First-principles data

Task: estimate the r2SCAN result for WFe5Pt6 intermetallic (No. 65).
Answer: ΔHf -0.30 eV/atom

Task: estimate the r²SCAN+rVV10 result for C9H10N2S (P-1).
Answer: ΔHf -0.03 eV/atom

Q: What does r2SCAN give for Ca6Ag5Ga intermetallic (No. 65)?
A: The ΔHf is -0.31 eV/atom.

Task: estimate the r²SCAN+rVV10 result for the sodium thorium telluride Na2ThTe3 (No. 12).
Answer: ΔHf -1.35 eV/atom

Task: estimate the r2SCAN result for Y5Pd2Pt intermetallic (No. 140).
Answer: ΔHf -0.79 eV/atom

Q: What does r2SCAN give for Tm5Ir3 intermetallic (No. 130)?
A: The ΔHf is -0.98 eV/atom.

Task: estimate the r2SCAN result for the yttrium gallium silicide Y2GaSi2 (No. 127).
Answer: ΔHf -0.73 eV/atom

Task: estimate the r2SCAN result for Fe3Pt13 intermetallic (No. 38).
Answer: ΔHf -0.15 eV/atom

Task: estimate the r²SCAN+rVV10 result for C15H9NO3 (No. 4).
Answer: ΔHf 0.01 eV/atom

Task: estimate the r2SCAN result for SrRu(PO4)2 (C2/m).
Answer: ΔHf -2.35 eV/atom

Q: What does r²SCAN+rVV10 give for Ba2OAtF (No. 12)?
A: The ΔHf is -3.02 eV/atom.

Q: What does r2SCAN give for Cu8Zn2Ga (Immm)?
A: The ΔHf is -0.01 eV/atom.

Q: What does r2SCAN give for La5Cu2Au3Al15 intermetallic (No. 107)?
A: The ΔHf is -0.64 eV/atom.

Task: estimate the r2SCAN result for SrBeAsH (P3m1).
Answer: ΔHf -0.86 eV/atom

Task: estimate the r2SCAN result for SrNi2Zn3 intermetallic (No. 63).
Answer: ΔHf -0.27 eV/atom

Q: What does r²SCAN+rVV10 give for C8H20I4N4Zn (No. 2)?
A: The ΔHf is -0.23 eV/atom.